{"formula": "AgBC4N4", "sg": "P-43m", "xc": "a search for hops corrected in HSE06 (with a learned potential, which alone relaxed some or all structures)", "remark": "here with no correction for the supercell's size", "HSE06 diffusion barrier for interstitial copper along the most favourable path [eV]": 0.237}
{"formula": "Ba3In2O6", "sg": "I4/mmm", "xc": "a search for hops corrected in HSE06 (with a learned potential, which alone relaxed some or all structures)", "remark": "here with no correction for the supercell's size", "HSE06 diffusion barrier for interstitial copper along the most favourable path [eV]": 0.241}